We ran ωB97M-V//ωB97X-D3(BJ) on gaseous AlCl2(PH3) (name: dichloro(phosphine)aluminium) and found that its change in the cation's energy on relaxing from the neutral's geometry is -1.14 eV and its change in the anion's energy on relaxing from the neutral's geometry (the anion is in loosely held pieces) is -0.94 eV.
When gaseous Ni(C2Me2)(CO)3 (name: (2-butyne)tricarbonylnickel) is calculated with ωB97M-V//ωB97X-D3(BJ), the change in the cation's energy on relaxing from the neutral's geometry is -0.51 eV.
When gaseous GeCl2(thf) (name: dichloro(tetrahydrofuran)germanium) is calculated with ωB97M-V//ωB97X-D3(BJ), the change in the cation's energy on relaxing from the neutral's geometry is -0.73 eV.
When gaseous IrH3 (name: iridium trihydride) is calculated with ωB97M-V//ωB97X-D3(BJ), the change in the cation's energy on relaxing from the neutral's geometry is -0.34 eV and the change in the anion's energy on relaxing from the neutral's geometry is -0.46 eV.
When gaseous GaCl3(SMe2) (name: trichloro(dimethyl sulfide)gallium) is calculated with ωB97M-V//ωB97X-D3(BJ), the change in the cation's energy on relaxing from the neutral's geometry (the cation is in loosely held pieces) is -1.16 eV.
We ran ωB97M-V//ωB97X-D3(BJ) on gaseous CoOI (name: iodooxocobalt) (remark: spin-contaminated) and found that its change in the cation's energy on relaxing from the neutral's geometry (the cation is rearranged) is -0.69 eV.
When gaseous ReS (name: rhenium monosulfide) is calculated with ωB97M-V//ωB97X-D3(BJ) (remark: a ground state's spin is unsure), the change in the cation's energy on relaxing from the neutral's geometry is -0.03 eV and the change in the anion's energy on relaxing from the neutral's geometry is -0.01 eV.
We ran ωB97M-V//ωB97X-D3(BJ) on gaseous Rh(C5Me5) (name: (pentamethylcyclopentadienyl)rhodium) and found that its change in the cation's energy on relaxing from the neutral's geometry is -0.23 eV and its change in the anion's energy on relaxing from the neutral's geometry is -0.03 eV.
When gaseous AlBr2I (name: dibromoiodoaluminium) is calculated with ωB97M-V//ωB97X-D3(BJ), the change in the cation's energy on relaxing from the neutral's geometry is -0.37 eV and the change in the anion's energy on relaxing from the neutral's geometry is -1.23 eV.
When gaseous WI2 (name: tungsten diiodide) is calculated with ωB97M-V//ωB97X-D3(BJ), the change in the cation's energy on relaxing from the neutral's geometry is -0.10 eV and the change in the anion's energy on relaxing from the neutral's geometry is -0.44 eV.
We ran ωB97M-V//ωB97X-D3(BJ) on gaseous MgMe(NH2) (name: amido(methyl)magnesium) and found that its change in the cation's energy on relaxing from the neutral's geometry is -0.29 eV.
We ran ωB97M-V//ωB97X-D3(BJ) on gaseous Mo(PF3) (name: (trifluorophosphine)molybdenum) (remark: a ground state's spin is unsure) and found that its change in the cation's energy on relaxing from the neutral's geometry is -0.68 eV.
When gaseous CF3CH2OH (name: 2,2,2-trifluoroethanol) is calculated with ωB97M-V//ωB97X-D3(BJ), the change in the cation's energy on relaxing from the neutral's geometry is -0.69 eV.
When gaseous YF (name: yttrium monofluoride) is calculated with ωB97M-V//ωB97X-D3(BJ), the change in the cation's energy on relaxing from the neutral's geometry is -0.03 eV.
We ran ωB97M-V//ωB97X-D3(BJ) on gaseous PbF2 (name: lead difluoride) and found that its change in the cation's energy on relaxing from the neutral's geometry is -0.22 eV and its change in the anion's energy on relaxing from the neutral's geometry is -0.13 eV.
We ran ωB97M-V//ωB97X-D3(BJ) on gaseous TeH(SiMe3) (name: hydrido(trimethylsilyl)tellurium) and found that its change in the cation's energy on relaxing from the neutral's geometry is -0.23 eV.
When gaseous GaMe(OAc) (name: (acetato)(methyl)gallium) is calculated with ωB97M-V//ωB97X-D3(BJ), the change in the cation's energy on relaxing from the neutral's geometry is -1.31 eV and the change in the anion's energy on relaxing from the neutral's geometry is -0.59 eV.
We ran ωB97M-V//ωB97X-D3(BJ) on gaseous Bi(OMe) (name: methoxobismuth) and found that its change in the cation's energy on relaxing from the neutral's geometry is -0.19 eV and its change in the anion's energy on relaxing from the neutral's geometry is -0.07 eV.
We ran ωB97M-V//ωB97X-D3(BJ) on gaseous AlH(OH)2 (name: hydridodihydroxoaluminium) (remark: a structure keeps a stray imaginary mode) and found that its change in the cation's energy on relaxing from the neutral's geometry is -0.87 eV.
When gaseous MoCl2(CO)3 (name: tricarbonyldichloromolybdenum) is calculated with ωB97M-V//ωB97X-D3(BJ) (remark: a ground state's spin is unsure), the change in the cation's energy on relaxing from the neutral's geometry is -0.73 eV and the change in the anion's energy on relaxing from the neutral's geometry is -0.83 eV.
We ran ωB97M-V//ωB97X-D3(BJ) on gaseous TaF5(AsH3) (name: (arsine)pentafluorotantalum) and found that its change in the cation's energy on relaxing from the neutral's geometry (the cation is in loosely held pieces) is -2.05 eV and its change in the anion's energy on relaxing from the neutral's geometry is -0.77 eV.
We ran ωB97M-V//ωB97X-D3(BJ) on gaseous HNiPr2 (name: diisopropylamine) and found that its change in the cation's energy on relaxing from the neutral's geometry is -0.66 eV.
We ran ωB97M-V//ωB97X-D3(BJ) on gaseous AgF2 (name: silver difluoride) (remark: a ground state's spin is unsure) and found that its change in the cation's energy on relaxing from the neutral's geometry is -0.21 eV.
We ran ωB97M-V//ωB97X-D3(BJ) on gaseous TiMeCl3 (name: trichloro(methyl)titanium) and found that its change in the cation's energy on relaxing from the neutral's geometry is -0.88 eV and its change in the anion's energy on relaxing from the neutral's geometry is -0.53 eV.